First-principles data

[r²SCAN] CrZn3N4 (Pmn21): largest shear thickness coupling k2 = 2.2 %, largest clamped film e31f = 0.72 C/m², largest harvesting figure = 3.7 GPa